DFT results

[r²SCAN with half a core hole] amorphous GaZnO_x (Ga/Zn = 1/5), O atom (of those within 4 Å) whose 1s level changes most at an O vacancy (charge 0) (remark: such values missed their lab check; a learned potential made the glass; some sites include a lasting rearrangement of the glass): site-averaged O K-edge NEXAFS centroid for the 8 atoms with a first coordination shell of 1 Ga and 2 Zn (528–548 eV window, 1 eV broadening, calibrated to the experimental peak position of ZnO) = 538.96 eV, site-averaged O K-edge NEXAFS centroid for the 6 atoms with a first coordination shell of 1 Ga and 3 Zn (528–548 eV window, 1 eV broadening, calibrated to the experimental peak position of ZnO) = 538.96 eV, O K-edge XAS centroid (528–548 eV, 1 eV broadening, calibrated to the measured ZnO peak, averaged over the 3 O sites bonded to 3 Zn) = 538.87 eV, O K-edge XAS centroid (528–548 eV, 1 eV broadening, calibrated to the measured ZnO peak, averaged over the 9 O sites bonded to 4 Zn) = 538.91 eV, O K-edge XANES onset energy shift with respect to the same atom in the defect-free host, 28-site average = -0.38 eV, edge-onset shift ΔE in the O K-edge absorption spectrum versus the same atom in the defect-free host, lowest of 28 sites = -0.92 eV